Calculated properties

| Compound | Symmetry | System | Functional | Remark | ¹³C hyperfine tensor eigenvalue with the smallest absolute value [MHz] | Intermediate-magnitude principal value of the ¹³C hyperfine tensor [MHz] | Largest-magnitude principal component of the carbon-13 HFC tensor [MHz] | Core spin-polarisation contribution to the ¹³C Fermi contact term [MHz] |
|---|---|---|---|---|---|---|---|---|
| 4H-SiC | P63mc | interstitial Mo, 4H polytype, charge +3, spin 3/2, about C3v symmetry, nucleus: C with 4 Si at 1.88 to 2.06 Å and 1 Mo at 2.11 Å, 2.11 Å from the atom with the most spin, mean of 3 alike | HSE06 | the ground state is unsure | 3.57 | -4.35 | 6.38 | -7.71 |
| diamond (C) | - | O_C-Be_C, charge +1, spin 1/2, about Cs symmetry, nucleus: C with 3 C at 1.50 to 1.53 Å and 1 Be at 1.63 Å, 2.71 Å from the atom with the most spin, mean of 2 alike | HSE06 | - | 8.15 | 8.82 | 33.6 | -8.74 |